Calculated properties

GFN1-xTB (tight binding) predicts that a sheet of MoSSe (-1% biaxial strain in its plane) (remark: without LO-TO splitting) has a top zone-centre optical mode of 379 cm-1.
HSE06 gives 4H-SiC [P63mc] a calculated bandgap of 3.17 eV. Experimentally, it has a band gap of 3.2 eV (4H, indirect).
PBE predicts that ordered Sn0.2Si0.8C [R3m] (+2.25% shear deformation between [1-100] and [0001]) has a calculated bandgap of 1.01 eV.
r2SCAN gives ScLuAl2Se6 [P21/c] a Se-site bond distance averaged over the first neighbor shell of 2.551 Å.
PBEsol predicts that MgZnO2 [R-3m] (+3.6% shear strain between [11-20] and [1-100]) has a directionally averaged hole effective mass (harmonic mean) of 1.207 m0.
rSCAN predicts that HfSi [Cmmm] has a calculated bandgap of 0.00 eV.
HSE06@PBE predicts that HfZr4O10 [I4/m] (+1.5% biaxial strain in the (001) plane) has a calculated bandgap of 5.15 eV.
LDA gives KLaHf2O6 [Amm2] (remark: doubtful: it includes the strain energy of another functional's geometry) a formation energy of -3.69 eV atom⁻¹.
WC predicts that alpha-Li2O ((110) in-plane biaxial strain of +2.4%) has a lowest optical phonon frequency at Γ (imaginary shown as negative) of 383.1 cm-1.
LAK predicts that CrFeBr4 [Cm] (remark: doubtful: it includes the strain energy of another functional's geometry) has a formation energy of -1.02 eV atom⁻¹.
PBE gives GaB2As3 [Imm2] (remark: without LO-TO splitting) a top zone-centre optical mode of 625 cm-1.
r2SCAN predicts that WRe [Cmmm] ((100) in-plane biaxial strain of -2%) (remark: doubtful: differences from other cells or methods may come from unequal k-meshes, smearings or other settings; without LO-TO splitting) has a top zone-centre optical mode of 215 cm-1.